Q: What does HSE06 at r²SCAN's lattice give for Si-site Al neighboring a native C interstitial in 4H-SiC (4H polytype, charge state 0, point group Cs)?
A: The C-C bond distance at the defect site is 1.281 Å.